Formula; System; Method; Remark; Infrared intensity per cell for polarization perpendicular to the surface [km/mol]
SiO2(101) (α-cristobalite, 4.9 single silanols/nm²); band of the O-H stretch of OH bonded to Hf and Zr (one mode per cell) at the reacting site after the step Zr-O-H* + HfCl4 → Zr-O-HfCl3* + HCl (earlier: ZrCl4 binds at O-H and loses Cl as HCl, then H2O replaces the grafted group's Cl with OH, releasing HCl (three times)), cell area 1.6 nm²; PBEsol; "not checked against measurements; the product may have lower forms"; 0.3